First-principles data

V$_2$AlC(0001)/CaO(100) interface
functional: r²SCAN+rVV10 with HSE06 band edges
remark: this method failed a lab check: a barrier's change between two metals on one substrate
electron barrier height: 1.69 eV
hole barrier height: 3.62 eV

Fm-3m RbCl(100) on I4/mmm Na4OI2(001), fit 2
functional: r²SCAN+rVV10 with HSE06 band edges
VBM of RbCl relative to Na$_4$OI$_2$: -1.75 eV
CBM of RbCl relative to Na$_4$OI$_2$: 0.816 eV

Ta$_3$MoNi$_2$B$_4$ [Amm2, No. 38]
functional: r2SCAN
magnetic moment: 0.00 μB per atom

BaCdPF [P4/nmm]
functional: r²SCAN+rVV10
cell volume per atom: 22.1 A^3/atom

ZnF$_2$(100) on PbF$_4$(001)
functional: r²SCAN+rVV10
work of separation W$_{sep}$: 0.429 J m-2
shortest nearest-neighbour distance across the interface: 2.02 angstrom
potential step due to the interface dipole: -1.21 eV

Al$_{0.5}$Si$_{0.5}$O$_{0.39}$N$_{0.91}$/4H-SiC gate stack
functional: r²SCAN with hybrid band edges
remark: a learned potential made the glass
valence band discontinuity (barrier for holes from 4H-SiC into Al$_{0.5}$Si$_{0.5}$O$_{0.39}$N$_{0.91}$): 0.710 eV

Pd$_2$Si(10$\bar{1}$0) on SnO$_2$(110), coincidence cell 2
functional: r²SCAN+rVV10
remark: this method failed a lab check: work of separation
work of separation W$_{sep}$: 1.83 J m-2

Ni(100) on t-ZrO$_2$(100), coincidence cell 3
functional: r²SCAN+rVV10
remark: this method failed a lab check: work of separation
work of separation W$_{sep}$: 1.72 J m-2

Mn$_2$FeB$_2$ [Pmmn, No. 59]
functional: r2SCAN
maximum magnetic moment on an individual atom: 2.62 Bohr magnetons
net magnetization: 1.73 T
magnitude of the spin polarisation P at the Fermi energy: 4 %
lowest energy among non-FM spin configurations, referenced to FM: 10 meV per magnetic atom

Y$_2$C$_3$(100) on MgO(100)
functional: r²SCAN+rVV10
shortest nearest-neighbour distance across the interface: 2.27 angstrom
potential step due to the interface dipole: 0.221 eV

Ar(110) on K$_2$S$_3$(100), coincidence cell 4
functional: r²SCAN+rVV10
work of separation W$_{sep}$: 0.111 J m-2
shortest nearest-neighbour distance across the interface: 3.67 angstrom
potential step due to the interface dipole: -0.212 eV

Nb$_4$AlC$_3$(0001)/Zr$_3$N$_4$(100) interface
functional: r²SCAN+rVV10 with HSE06 band edges
remark: this method failed a lab check: a barrier's change between two metals on one substrate
electron barrier height: 0.112 eV
hole barrier height: 1.84 eV

ZrAl$_2$Si [I$\bar{4}$m2, No. 119]
functional: r2SCAN
weight gain in the first step of aluminum uptake: 15.6 %

tetragonal BaTiO$_3$(110) with a Na$_2$S$_5$(110) overlayer
functional: r²SCAN+rVV10 with HSE06 band edges
VBM of Na$_2$S$_5$ relative to BaTiO$_3$: 1.52 eV
CBM of Na$_2$S$_5$ relative to BaTiO$_3$: 1.02 eV

tetragonal MoO$_2$(101)/AgAlTe$_2$(101) interface
functional: r²SCAN+rVV10 with HSE06 band edges
remark: this method failed a lab check: a barrier's change between two metals on one substrate
electron barrier height: 1.44 eV
hole barrier height: 0.519 eV

alpha-cristobalite SiO2 [P41212]
functional: r2SCAN
modulus of rigidity: 43 GPa
elastic modulus: 65 GPa
observed: shear modulus 39.1 GPa (α-cristobalite, 298 K, Voigt-Reuss-Hill average), Young's modulus 65 GPa (low cristobalite, 296 K)